Formula & Space group & Functional & Pa spin moment magnitude (with SOC) [μB] \\
\hline
K$_{4}$Ac$_{3}$PaSe$_{8}$ & R$\bar{3}$m, no. 166 & r2SCAN+rVV10 & 1.30 \\